First-principles data

formula, system, functional, remark, activation barrier relative to the adsorbed reactant [eV]
decomposition of surface-bound RhCl(CO)₂ to surface-bound Rh(CO)₂ and Cl on Rh(211) with 7.5 coadsorbed CH₃ per nm², 1.07 nm² surface supercell, r2SCAN+rVV10//rev-vdW-DF2, "the same calculation in rev-vdW-DF2 missed its lab check on clean surfaces' barriers; the layer rearranges into a higher form than its reference, and a lower one may exist; the barrier may be too high, as the path starts above the reactants' lowest state; the saddle has no imaginary mode on a rigid slab; the slab's lower magnetic state isn't used", 0.40